Task: estimate the SevenNet-0 (machine-learned potential) result for YRu2In2C [P4/mmm] (remark: without LO-TO splitting).
Answer: highest optical phonon frequency at Γ 257 cm-1

Q: What does DFT-r2SCAN give for TiCoAgCu [P4mm, #99] (pressurized to 6 GPa)?
A: The density of states N(E) averaged over approximately E_F ± 0.2 eV is 0.849 states/eV per atom, the average Fermi velocity is 2.384 10⁵ m/s, the direction-averaged ω_p is 3.788 eV, the Drude plasma frequency for light polarized in the basal plane is 4.005 eV, the Drude ħω_p (c-axis component) is 3.314 eV and the direction-averaged ρλ is 10.80 10⁻¹⁶ Ω m².

Task: estimate the DD-r2SCANH result for HfSeH2 [R3m, #160] (-2.25% equibiaxial strain in (0001)).
Answer: calculated minimum vertical band gap 1.279 eV

Task: estimate the OFR2 result for NbMo2 [Cmcm].
Answer: enthalpy of formation -0.11 eV per atom

Q: What does mBEEF give for L12 Fe3Ge?
A: The magnetic moment is 1.89 μ_B/atom.
In experiments on it, the saturation moment per atom is 1.65 μB (cubic).

Task: estimate the vdW-DF3-opt1 result for La3As2S [Immm].
Answer: density of states N(E) averaged over approximately E_F ± 0.2 eV 0.296 states/eV per atom

Q: What does DFT-PBEsol give for Cu2GeSeTe2 [Cmc21, #36]?
A: The incompressibility is 61 GPa.

Task: estimate the optB86b-vdW result for Ti6Al3C2N [Cm, #8] (remark: doubtful: it includes the strain energy of another functional's geometry).
Answer: ΔH_mix relative to Ti2AlN (R3m) and Ti2AlC (R3m) -8.524 meV per atom

Task: estimate the DFT-HSE06 result for Co2NiAl [P4/mmm, #123] (remark: without LO-TO splitting).
Answer: highest optical phonon frequency at Γ 338 cm-1

Task: estimate the MACE-MPA-0 (machine-learned potential) result for Rb2PbSe2O8 [R-3m, #166].
Answer: G_H 13.60 GPa, E_VRH 35.22 GPa, elastic stiffness c11 53.31 GPa, elastic stiffness c12 27.95 GPa, elastic stiffness c13 14.63 GPa and elastic stiffness c33 42.17 GPa

Q: What does DFT-PBEsol give for K2TlInCl8 [I-4, #82]?
A: The CBM effective mass is 0.89 m_e.

Q: What does HSE06+BSE give for magnesium metasilicate ilmenite (under uniaxial strain of +1.5% in the [1-100] direction)?
A: The BSE refractive index at 589 nm is 1.797.
Measurements on unstrained MgSiO3 (clinoenstatite) find a refractive index of 1.654 (at 589 nm, single value for biaxial crystal).

Q: What does r2SCAN+SOC give for K2CdGeCl6 [R3, #146]?
A: The cell volume per atom is 27.5 Å^3/atom.

Q: What does DFT-PBEsol give for SnSi2Ge3 [P3m1, #156]?
A: The enthalpy of formation is 0.08 eV per atom.

Task: estimate the optB88-vdW result for Sr3SnSe4 [Cmmm, #65].
Answer: enthalpy of formation -1.90 eV per atom

Q: What does DFT-r2SCAN give for BeSiP2 [I-42d, #122]?
A: The minimum optical phonon frequency ω_min at the Γ point (imaginary modes negative) is 197.8 cm-1, the average lattice thermal conductivity at 300 K is 123.3 W/mK, the basal-plane (⊥ c) lattice thermal conductivity at T = 300 K is 119.6 W/mK, the c-axis lattice thermal conductivity at 300 K is 130.9 W/mK and the mean phonon thermal conductivity κ_ph at 300 K, excluding phonon-isotope scattering is 125.6 W/mK.